DFT results

- YB4 (P4/mbm): r²SCAN optical absorption per unit volume of a small spherical particle in water between 400 and 700 nm 20 μm²/μm³, optical absorption per unit volume of a small spherical particle in water between 700 and 1350 nm 8.9 μm²/μm³
- MnIrSi (Pnma): r²SCAN compression modulus 181 GPa
- AlPaTiO6 (P-31c): r²SCAN minimum Al–O interatomic distance 1.90 Å, minimum Ti–O interatomic distance 1.95 Å, minimum Pa–O interatomic distance 2.20 Å
- Y4GaTe3 (Cmmm): r²SCAN+rVV10 unscreened Drude plasma energy 3.30 eV, lowest of the three principal unscreened plasma energies 3.23 eV, energy of the lowest-lying plasmon 15.50 eV, opaque-surface solar absorptance α_sol 61 %, daylight transmission at 10 nm thickness 52 %, width of the photon-energy range with hyperbolic dispersion 0.00 eV
- K2ZrGe2O6 (C2/m): HSE calculated direct band gap 4.99 eV, calculated band gap with SOC 4.81 eV
- Y5Sc3Se8 (R-3m): r²SCAN shear elastic modulus 37.7 GPa, elastic modulus 98.6 GPa, Poisson coefficient 0.31, mass per unit volume 5.56 g/cm3, bulk modulus 84.9 GPa, universal anisotropy index (5G_V/G_R + K_V/K_R − 6) 3.5
- KBaUBr6 (P-31c): r²SCAN+U total magnetic moment per atom 0.33 μB/atom
- KTaS5 (P21/c): r²SCAN cohesion energy calculated with SO coupling 4.24 eV atom⁻¹
- Cu2HfTeSe2 (C2/m): r²SCAN C44 19.5 GPa, C55 20.4 GPa, C66 22.4 GPa, C15 15.7 GPa, C25 6.2 GPa, C35 7.4 GPa
- VFeCo (I4mm): r²SCAN real dielectric function ε_1(633 nm) 6.8, absorptive part ε_2 of the complex permittivity for 633 nm light 27
- SrPd2P4 (Fddd): r²SCAN electric field gradient V_zz at Sr 3.61 ×10²¹ V/m², EFG asymmetry parameter η at the Sr site 0.36, Sr quadrupolar coupling constant C_Q (absolute value) 26.6 MHz, highest NQR transition frequency for Sr 4.39 MHz, electric field gradient V_zz at P -6.47 ×10²¹ V/m², EFG asymmetry parameter η at the P site 0.92
- Tm(OH)2Cl (Pnma): r²SCAN+rVV10 formation energy -2.40 eV atom⁻¹
- C9H5ClN2O2 (P-1): r²SCAN+rVV10 electron band mass 16.00 m₀
- MnCo2PtN (P4/mmm): r²SCAN minimum Co–N interatomic distance 1.89 Å, minimum Mn–N interatomic distance 1.99 Å, minimum Mn–Pt interatomic distance 2.67 Å
- C7H5NO3S (P21/c): r²SCAN+rVV10 electron density-of-states effective mass 14 m₀, N_c at 300 K 1.3e+21 per cm³, energy offset of the second conduction band from the first 0.00 eV, hole effective mass 4.5 m₀, hole DOS mass m_dh 4.4 m₀, effective DOS N_v (T = 300 K) 2.3e+20 per cm³
- Cu2MgS2 (P-3m1): r²SCAN shifted to the HSE06 gap refractive index perpendicular to the c axis at 589 nm 2.83, n_c(589 nm) 2.96